HSE06 hybrid DFT predicts that SrBa2O3 [P-3m1] has a calculated band gap of 3.73 eV.
HSE06+D3(BJ) gives HfS2 [Fd-3m] a calculated band gap of 1.34 eV. As measured, HfS2 (phase not stated) has a band gap of 1.96 eV (single crystal, 298 K, indirect, E perpendicular to c, optical transmission).
HSE06 hybrid DFT gives ZnAgRuV [F-43m] a calculated band gap of 0.00 eV.
DFT (PBEsol) predicts that TiMoGe [Pmmn] has a calculated band gap of 0.00 eV.
r2SCAN0 gives NiLiBr4 [I-4] (remark: not the ground state) a calculated band gap of 3.06 eV.
DFT (PBEsol) gives MgNi3S4 [P-43m] (on the lattice of MnNi3S4) a calculated band gap of 0.00 eV.
DFT-LDA predicts that MoTi2Zn [P4/mmm] has a calculated band gap of 0.00 eV.
HSE06 hybrid DFT predicts that AlAg2BTe3Se [P1] has a calculated band gap of 2.03 eV.
evGW0@r2SCAN gives HgMgO2 [R-3m] a calculated band gap of 3.33 eV.
HSE12 gives NiAs-type beryllium telluride [P63/mmc] a calculated band gap of 0.00 eV. In the lab, BeTe (F-43m) shows a band gap of 2.8 eV (indirect).
HSE06 hybrid DFT gives HfTiCu [P4/nmm] a calculated band gap of 0.00 eV.
HISS predicts that TlPbCsCl6 [P312] (+2% equibiaxial strain in (11-20), other strain components zero) has a calculated band gap of 3.52 eV.
HSE06+D3(BJ) predicts that orthorhombic silicon(IV) sulfide (sheared by +1.8% between the [100] and [010] axes) has a calculated band gap of 3.86 eV.
HISS predicts that RuMnYSi2 [I-4m2] has a calculated band gap of 0.00 eV.
GLLB-SC gives BaZn2P2 [P-3m1] (on the lattice of SrZn2P2) a calculated band gap of 1.14 eV.
HSE06 hybrid DFT gives Li3BrICl [Cc] a calculated band gap of 5.48 eV.
HISS predicts that AlSBr [Pmn21] has a calculated band gap of 4.23 eV.
HSE06 hybrid DFT gives Ge3C [R-3m] (biaxial ε_∥ = +0.8%, (0001) plane) a calculated band gap of 0.00 eV.
HSE06 hybrid DFT gives Rh2LaBaGe2 [P4mm] (remark: doubtful: it relaxed to a cell whose proportions differ from the given one's by over 8%) a calculated band gap of 0.00 eV.
DFT (PBEsol) gives AlIn2AsSb2 [P3m1] (biaxial ε_∥ = +1%, (0001) plane) a calculated band gap of 0.00 eV.
vdW-DF3-opt2 predicts that Cd4MgTe2Se3 [P1] has a calculated band gap of 0.78 eV.
r2SCAN meta-GGA gives R-diniobium pentoxide (uniaxial strain ε = -2% along [010]) a calculated band gap of 2.83 eV. As measured, unstrained Nb2O5 (amorphous) has a band gap of 3.4 eV.
HISS predicts that Cu6LiGe [P-6m2] (lattice parameters set to PdCu6Ge values) has a calculated band gap of 0.00 eV.
GW (G₀W₀@HSE06) gives Ag3InGa2S6 [C2/m] a calculated band gap of 2.19 eV.
HSE06 hybrid DFT predicts that AuPtY2 [Amm2] has a calculated band gap of 0.00 eV.
DD-r2SCANH predicts that TiHf3O8 [Immm] has a calculated band gap of 4.87 eV.
HSE06 hybrid DFT predicts that CsLiMnTe2 [I-4m2] (+1.6% biaxial strain in the (001) plane) (remark: not the ground state) has a calculated band gap of 2.27 eV.
r2SCAN meta-GGA predicts that Zn4Ca4Si3Ge [Imm2] has a calculated band gap of 0.00 eV.
HISS gives Mg3VRh4 [P4/mmm] a calculated band gap of 0.00 eV.
HSEsol gives InSc2N3 [Immm] (biaxial ε_∥ = +1.6%, (010) plane) a calculated band gap of 2.14 eV.
HSE06 hybrid DFT gives MgAgAl [Cmcm] (on the lattice of MgCuAl) a calculated band gap of 0.00 eV.
HISS gives α-titanium (biaxial ε_∥ = +1.2%, (10-10) plane) a calculated band gap of 0.00 eV. Experiment gives unstrained Ti (P63/mmc) a band gap of 0 eV (a metal, no gap).